Calculated properties

hexagonal ZnCuMg in P6₃/mmc, no. 194; r2SCAN meta-GGA; calculated electronic band gap 0.00 eV
monoclinic HgSr₄O₅ in C2, no. 5; HSE06 hybrid DFT; calculated electronic band gap 3.31 eV
SnGeSe2 in P21/m; GW (G₀W₀@r2SCAN); calculated electronic band gap 1.37 eV
ThPdSn in P63mc; r2SCAN meta-GGA; calculated electronic band gap 0.24 eV
cubic NiB in P2₁3, no. 198; DFT (PBE); calculated electronic band gap 0.00 eV; vs experimental value: NiB (Cmcm): band gap = 0 eV (metallic, no gap)
stannite ZnCu₂GeSe₄ in I-42m, no. 121; HSEsol; calculated electronic band gap 0.90 eV; vs experimental value: ZnCu2GeSe4 (phase not stated): band gap = 1.6 eV (direct)
Al2GeO4(OH)2 in C2/c; r2SCAN meta-GGA; calculated electronic band gap 5.08 eV
monoclinic Ba₂Se₂O₇ in Pm, no. 6; r2SCANh; calculated electronic band gap 5.03 eV
AlRh(BO3)2 in R-3; HSE06 hybrid DFT; calculated electronic band gap 4.13 eV
orthorhombic CrCl in Cmcm, no. 63; r2SCAN+U+rVV10; calculated electronic band gap 0.90 eV
rhombohedral RhSc₃O₆ in R-3, no. 148; r2SCAN+rVV10; calculated electronic band gap 2.28 eV
rhombohedral GaAuZn₂O₄ in R-3m, no. 166; r2SCAN meta-GGA; calculated electronic band gap 0.00 eV